Compound  Symmetry  Functional  Result
Co3MgP4Ru3  P-6m2  DFT-r2SCAN  magnesium electric field gradient (Vzz) 0.54 ×10²¹ V/m²; EFG asymmetry parameter η at the Mg site 0.00; absolute value of eQV_zz/h at the magnesium nucleus 2.62 MHz; frequency of the uppermost Mg NQR line 0.785 MHz; cobalt electric field gradient (Vzz) -3.40 ×10²¹ V/m²; EFG asymmetry parameter η at the Co site 0.63
Al2GaHf3NiPt2  Amm2  DFT-r2SCAN  nickel electric field gradient (Vzz) 2.48 ×10²¹ V/m²; EFG asymmetry parameter η at the Ni site 0.56; absolute value of eQV_zz/h at the nickel nucleus 9.73 MHz; frequency of the uppermost Ni NQR line 5.11 MHz; gallium electric field gradient (Vzz) -2.23 ×10²¹ V/m²; EFG asymmetry parameter η at the Ga site 0.39